We ran r2SCAN on LuAgSe2 (space group P2/m) and found that its volume is 25.4 Å³ per atom.

When SrPbZn2O2S2 (space group P3m1) is calculated with rVV10, the volume is 19.8 Å³ per atom.

We ran MS-PBEl on NbPtCu<sub>4</sub> (space group F-43m) ((110) in-plane biaxial strain of +1.6%) and found that its volume is 12.9 Å³ per atom.

When Na2CdCl4 (space group Cmmm) is calculated with r2SCAN, the volume is 25.0 Å³ per atom.

We ran MACE-MPA-0 (machine-learned potential) on MoMn<sub>2</sub>Al (space group Fm-3m) ((001) in-plane biaxial strain of -3%) and found that its volume is 12.6 Å³ per atom.

We ran MACE-MPA-0 (machine-learned potential) on Ga<sub>4</sub>P<sub>3</sub>As (space group R-3m) and found that its volume is 17.3 Å³ per atom.

We ran AM05 on Hf<sub>3</sub>TaO (space group Pm-3m) (uniaxially strained by +4.5% along [110]) and found that its volume is 17.2 Å³ per atom.

When CdMg3Te4 (space group R3m) is calculated with AM05, the volume is 34.0 Å³ per atom.